DFT results

Q: What does rev-vdW-DF2 give for the reaction Ir(EtCp)(cod)* → Ir(cyclo[C(CHCH3)CHCHCHCH])(cod)* + H* on Ir(111) precovered with 5.0 O per nm² (1.61 nm² cell, cod: 1,5-cyclooctadiene) (remark: this method missed its lab check on clean surfaces' barriers; any barrier to entering the layer is left out)?
A: The saddle-point energy with respect to the gaseous reactant is -0.57 eV.

Q: What does rev-vdW-DF2 give for the reaction Rh(EtCp)(cod)* → Rh(cyclo[C(CHCH3)CHCHCHCH])(cod)* + H* on Rh(111) precovered with 1.3 (EtCp) per nm² (1.57 nm² cell, cod: 1,5-cyclooctadiene) (remark: this method missed its lab check on clean surfaces' barriers; any barrier to entering the layer is left out)?
A: The saddle-point energy with respect to the gaseous reactant is -0.87 eV.

Task: estimate the RPBE//rev-vdW-DF2 result for the elementary step AlFI₂* → AlFI* + I* at the Al/Ni-terminated (110) surface of NiAl.
Answer: saddle-point energy with respect to the gaseous reactant -0.97 eV

Q: What does rev-vdW-DF2 give for the surface reaction MoCl₄_ads → MoCl₃_ads + Cl_ads on Mo(110) with 3.6 × 10¹⁴ cm⁻² of preadsorbed C₂H₅ (1.12 nm² cell) (remark: this method missed its lab check on clean surfaces' barriers; further bonds break past the saddle)?
A: The saddle-point energy with respect to the gaseous reactant is -4.50 eV and the change in transition-state energy from the clean surface, with both energies relative to the gas is 1.07 eV.

Q: What does optB88-vdW//rev-vdW-DF2 give for the reaction H2* → 2 H* on Si-terminated tetragonal MoSi2(112) precovered with 16.9 Si per nm² (1.24 nm² cell) (remark: the same calculation in rev-vdW-DF2 missed its lab check on clean surfaces' barriers; the layer has a lower arrangement that the search missed; the surface itself rearranges; counts from the reactant's rearranged layer)?
A: The saddle-point energy with respect to the gaseous reactant is 0.71 eV and the change in transition-state energy from the clean surface, with both energies relative to the gas is 0.02 eV.

Q: What does RPBE//rev-vdW-DF2 give for the elementary step SiHF₃* → SiF₃* + H* at the Si/Ti-terminated (0001) surface of Ti₅Si₃ (remark: its magnetic state may differ from rev-vdW-DF2's; the program warned about an electronic state; the barrier may be too low, as DFT didn't follow the whole path; it probably has a faster way to split)?
A: The saddle-point energy with respect to the gaseous reactant is -0.75 eV.

Q: What does RPBE//rev-vdW-DF2 give for the reaction Al(CH3CH(CH2)CH3)2(Cp)* → Al(CH3CH(CH2)CH3)2* + (Cp)* on Al-terminated Al3Ta(110) (remark: the barrier may be too low, as DFT didn't follow the whole path)?
A: The saddle-point energy with respect to the gaseous reactant is 0.86 eV.

Q: What does RPBE//rev-vdW-DF2 give for on Ni(111), the step BH₂OC(CH₃)(CHC(CH₃)(O))(a) → acac(a) + BH₂(a) (acac: acetylacetonate)?
A: The saddle-point energy with respect to the gaseous reactant is 1.51 eV.

Task: estimate the RPBE//rev-vdW-DF2 result for the reaction AlCpI2* → AlI2* + (Cp)* on Al/Co-terminated CoAl(110) (remark: the barrier may be far too high, as the path may not begin at the reactant's lowest pose; only an estimate, as no saddle converged).
Answer: saddle-point energy with respect to the gaseous reactant -1.62 eV

Q: What does RPBE//rev-vdW-DF2 give for SiHF₃* ⟶ SiHF₂* + F* at the Si-terminated (011) facet of RhSi (MnP structure type, lattice constants b < a < c) (remark: only an estimate, as no saddle converged)?
A: The saddle-point energy with respect to the gaseous reactant is 0.34 eV.

Task: estimate the RPBE//rev-vdW-DF2 result for the formation of HCOO* and H* from HCOOH* on the Ru(0001) slab with EtCp preadsorbed at a surface density of 1.3 nm⁻² (1.59 nm² cell) (remark: any barrier to entering the layer is left out).
Answer: saddle-point energy with respect to the gaseous reactant 0.37 eV

Q: What does r²SCAN+rVV10//rev-vdW-DF2 give for *AlBr₃ → *AlBr₂ + *Br over W(110) (remark: the same calculation in rev-vdW-DF2 missed its lab check)?
A: The saddle-point energy with respect to the gaseous reactant is -3.13 eV.